First-principles data

Within rev-vdW-DF2, the band of the rock of CH3 bonded to three Mo (the lower in wavenumber of 2 such; one mode per cell) at the reacting site after the step OMe* → O* + CH3* (earlier: OMe is adsorbed alone) on clean Mo(110) (1.1 nm² cell) (remark: not checked against measurements; the product may have lower forms) is found to have an infrared intensity I⊥ (per cell, field perpendicular to the surface plane) of 0.1 km/mol.
Within LC-ωPBE-D3(BJ)/SMD//B3LYP-D4, aqueous Hf-O scission with HF as the etching species (Hf(OH)₃-OHf(OH)₃ cluster for HfO₂) (4 further explicit waters, etchant at 1 mol/L, an alternative to the lowest path found, a path on which the metal first binds the new group) (remark: this method missed its lab check; the metal has fewer neighbors than in many solids, so may react far more easily than its film; the metal may hold too few waters; ωB97M-V's barriers on metals are below measured ones; forms with a further bridge, which can be much lower, were left out) is found to have an effective activation Gibbs energy at 25 °C (maximum rise above the lowest preceding minimum, reactants included) of 59.1 kJ/mol.
Al on Ti's site next to F on O's site in anatase TiO2 (I41/amd) (charge +1, spin 1/2, about C1 symmetry, nucleus: O with 3 Ti at 1.92 to 1.99 Å, 2.73 Å from the atom with the most spin) was studied in hybrid DFT (HSE06) (remark: a lower, rearranged state exists), where its smallest-magnitude principal value of the ¹⁷O hyperfine tensor equals -2.15 MHz, its intermediate-magnitude principal value of the ¹⁷O hyperfine tensor equals -2.30 MHz, its ¹⁷O HFC principal value Aii (greatest in magnitude) equals -20.6 MHz and its core contribution to the ¹⁷O Fermi contact term equals 5.05 MHz.
Within r2SCAN+rVV10, layered hexagonal (held flat) AlN with Zn on 8.33% of the cation sites and Hf on 8.33% of the cation sites (clamped to the wurtzite phase's (0001) plane at +3% biaxial strain, one quasi-random Al40Zn4Hf4N48 cell) is found to have a Q_Bader(Al), mean of 2.52 e, a Q_Bader(Zn), mean of 1.14 e, a Q_Bader(Hf), mean of 2.34 e and a Q_Bader(N), mean of -2.39 e.
CH₂CHCH₂ adsorbed on Si-terminated PtSi(011) (axes b < a < c) with 12.7 Pt per nm² adsorbed beforehand (1.58 nm² cell) was studied in r2SCAN+rVV10//rev-vdW-DF2 (remark: the same calculation in rev-vdW-DF2 missed its lab check on clean surfaces; the surface itself rearranges; the layer rearranges into a lower form than its reference; the layer has a lower arrangement that the search missed; the layer is metastable), where its formation energy relative to CH₄(g) and H₂(g) equals 1.96 eV.
an O vacancy capturing one H in amorphous Ga-Zn-O (Ga:Zn = 1:5) was studied in DD-PBE0 (remark: a learned potential made the glass; not checked against measurements), where its standard deviation of the minimum single-jump activation energy across sites (H hopping among metals, charge +1) equals 0.56 eV.
Within rev-vdW-DF2, the reaction TiBr4* + SiI3* → TiBr3* + SiBrI3* on Si-terminated C49-TiSi2(021) (axes a < c < b) (remark: this method puts whole depositions too far uphill; an adsorbed state has a lower form, perhaps behind a barrier; the surface itself rearranges; an adsorbate has partly split) is found to have an energy of reaction with all species adsorbed separately of 0.26 eV.
the first transition state in the aqueous oxidation of the Ge-Ge bond of Ge(OGeH3)2(GeH3)-GeH3 (a cluster model of germanium under its native oxide) by HO2⁻ (3 further explicit waters, etchant at 1 mol/L, multistep oxidation; at this point: Ge-O forms) was studied in ωB97M-V/SMD//B3LYP-D4 (remark: the vibrations don't confirm a saddle), where its Wiberg bond index of the Ge–Ge bond to the leaving group equals 0.92, its IAO net charge q(Ge) of the central atom equals 0.90 e, its q_IAO(leaving Ge) equals 0.24 e and its bond order (Wiberg) of the nascent Ge–O bond equals 0.09.
Within hybrid DFT (HSE06), free-standing 1T-HfS₂ monolayer with W replacing Hf beside a V_S (remark: a charge is only barely stable; such values missed their lab check) is found to have a (0/-1) CTL above the VBM of 2.14 eV, a (0/-1) CTL below the CBM of 0.04 eV and an ε(0/-1) − E_vac of -4.92 eV.
One NO molecule in amorphous SiBCN with 8 at.% H (Si₂₈B₂₄N₅₄C₈H₁₀ model) (at one cell's lowest site, centred 2.7 Å from the nearest atom of the undisturbed glass, closest contact O to H 2.48 Å) was studied in r2SCAN+rVV10 (remark: not checked against measurements; the glass is a bond-switching model; the search can miss sites where the gas takes an electron or reacts; for the intact gas, which may also react with the glass), where its gas insertion energy E_ins (w.r.t. the free gas, negative for binding) equals -0.48 eV and its E_sol(with ZPE) − E_sol(without ZPE) equals 0.03 eV.
Within DFT (PBEsol), CoAl (Pm3̄m) (in shear on (110) along [001], other stresses relaxed) is found to have a shear stress (true) at 21% applied shear strain of 21.9 GPa, a shear stress (true) at 24.5% applied shear strain of 22.7 GPa, a shear stress (true) at 28% applied shear strain of 22.8 GPa, a shear stress (true) at 31.5% applied shear strain of 22.3 GPa and a shear stress (true) at 35% applied shear strain of 21.3 GPa.
Vanadium (V, which isn't a vacancy) on Zr's site in monoclinic ZrO2 (P21/c) (net spin 2 μB at charge -1 and 3 μB at charge -2) was studied in hybrid DFT (HSE06), where its mass-weighted lattice relaxation ΔQ between the -1 and -2 charge states equals 2.13 amu^½ Å and its maximum atomic displacement between charge states -1 and -2 equals 0.23 angstrom.
The band of the bend of OH bonded to Si (mixed with the Si-O stretch of OH bonded to Si; motion of the slab's own bonds; one mode per cell) at the reacting site before the step O-H* + HfCp(NMe2)3 → O-Hf(NMe2)3* + CpH on α-cristobalite SiO₂(101) surface with 4.9 single silanol groups per nm² (1.6 nm² cell) was studied in DFT (PBEsol) (remark: not checked against measurements; rough, from few k-points), where its IR intensity per cell summed over both in-plane directions equals 110 km/mol.
AlAs (space group F-43m) doped with 3.4×10²⁰ cm⁻³ Ge occupying 1.56% of the Al sublattice (periodic array of neutral dopants, at the undoped r2SCAN lattice, no spin-orbit coupling) was studied in DFT (r2SCAN) (remark: not checked against measurements), where its mean energy of the minority-spin Ge s level in the conduction band (above the valence band edge) equals 1.86 eV, its bottom of the minority-spin Ge s level in the conduction band (above the valence band edge) equals 1.58 eV, its top of the minority-spin Ge s level in the conduction band (above the valence band edge) equals 1.94 eV, its filling of the minority-spin Ge s level in the conduction band equals 17 % and its share on Ge of the minority-spin Ge s level in the conduction band equals 29 %.
one O atom on free-standing graphene with a trivacancy (where it lands) was studied in RPBE-D3(0) on r2SCAN+rVV10 geometries (remark: bonds of the sheet break open; an electronic state is unsure; the spin state depends on the k-mesh), where its net magnetic moment equals 2 Bohr magnetons.
Within ωB97M-V//ωB97X-D3(BJ), gaseous MgCp(CF3) (name: (cyclopentadienyl)(trifluoromethyl)magnesium) (remark: not checked against measurements) is found to have a vertical ionisation energy (VIE) of 9.41 eV, an ionization energy (adiabatic) of 8.91 eV, an adiabatic electron affinity Eea of 0.36 eV and a VDE of the anion of 1.09 eV.
An O atom (bonded to 1 Ga at 1.92 Å, 2 Zn at 2.09 to 2.12 Å and 1 In at 2.17 Å; 2.8 Å from the defect's centre; 4.4 Å into the amorphous InGaZnO4 from the interface) at an O vacancy (charge 0; 2.2 Å into the amorphous InGaZnO4 from the interface) in a stack of amorphous InGaZnO₄ capped with amorphous SiO₂ was studied in HSE06 ΔSCF (remark: atoms' shifts narrowly missed their lab check; one small model of the interface), where its O 1s core-level shift relative to the same atom in the defect-free structure equals -0.13 eV.
An ordered monolayer of the alkyne C8H6 (R-C≡CH → RCC* + ½ H2, R = phenyl) on clean Rh(111) (4.02 molecules per nm², 2 per cell) was studied in optB88-vdW on rev-vdW-DF2 geometries (remark: not checked against measurements), where its energy change per molecule on reaction of the gas with the uncoated surface (negative if energy is released) equals -2.38 eV.
Within r2SCAN+rVV10, initially bare tetragonal SrTiO3(001), SrO-ended, after adsorbing 14.9 HCl per nm² (1.21 nm² cell) (remark: a lower structure may exist; a rebuilt layer, which a real surface needn't reach; from a provisional projection) is found to have an average ICOHP of uncleaved strontium–oxygen back bonds before the surface is modified (raised surface Sr with 6 added Cl attached) of -0.73 eV and an avg. intact Sr-O back-bond ICOHP (after modification, lifted surface Sr bonded to 6 added Cl) of -0.72 eV.
Substitutional Sb on the As site at the As core of a Lomer dislocation in GaAs (F4̄3m) (Burgers vector 1/2⟨110⟩, line along ⟨110⟩, glide plane (001), core structure: 5/7 ring, one defect per 16.0 Å of line) was studied in DFT (r2SCAN) (remark: this method missed its lab check in Si; the clean dislocation would itself be charged; the crystal between the cell's cores is strongly sheared), where its defect–dislocation interaction energy at defect charge q = 0, with attraction counted as positive equals 0.41 eV.
GaAs (space group F-43m) doped with Zr to 1.4×10²¹ cm⁻³ (6.25% substitution of Ga) (periodic array of neutral dopants, at the undoped r2SCAN lattice, no spin-orbit coupling) was studied in LAK on r2SCAN geometries (remark: not checked against measurements), where its majority-channel Zr d-level centroid in the conduction band, E − E_VBM equals 2.47 eV, its lower edge of the majority-spin Zr d band in the conduction band relative to the VBM equals 2.17 eV, its E_top − E_VBM of the majority-spin Zr d resonance in the conduction band equals 2.77 eV, its fractional occupation of the majority-spin Zr d level in the CB equals 0.0 % and its fraction on Zr of the Zr d level in the majority-spin conduction band equals 37 %.
CH₃C(O)CHC(CH₂)O on the Si-terminated IrSi(011) surface (axes b < a < c) with a precoverage of 15.3 Si per nm² (1.57 nm² cell) was studied in rev-vdW-DF2 (remark: the surface itself rearranges; an adsorbed state may be short-lived; the layer is metastable), where its closest C(ads)–Si(surf) contact equals 1.94 angstrom, its closest O(ads)–Si(surf) contact equals 1.68 angstrom, its maximum C–C bond distance in the adsorbate equals 1.52 angstrom and its d_max(C-O) within the adsorbate equals 1.47 angstrom.
Within hybrid DFT (HSE06), a niobium atom occupying a gallium lattice site (Nb_Ga) in beta-Ga₂O₃ (C2/m) (charge +1, spin 1/2, on the Ga site with 6 O at a mean 2.00 Å, about Cs symmetry, nucleus: Nb with 6 O at 1.97 to 2.14 Å, part of the defect and with the most spin) (remark: not checked against measurements) is found to have a ⁹³Nb quadrupole coupling constant e²Qq/h of 53.4 MHz and an electric field gradient asymmetry parameter of 0.85.
Within DD-PBE0 on HSE06 geometries, an iron atom occupying a germanium lattice site (Fe_Ge) in rutile GeO₂ (charge +1, spin 3/2, about D2h symmetry) is found to have a sum of Fe atomic spin populations of 2.86 electrons, a sum of Ge atomic spin populations of 0.03 electrons and a sum of O atomic spin populations of 0.11 electrons.